Computed values

PBE0-D3(BJ)/SMD//B3LYP-D4 with 12 explicit outer waters run on coupled transfer of 2 e⁻ and 2 H⁺ to the [GeF(OH)₄]⁻ anion in water to form [GeF(OH)₂]⁻ plus 2 H₂O (remark: the method's mean absolute error on like measurements is 0.19 V) finished: E°_red (vs. SHE) = -0.11 V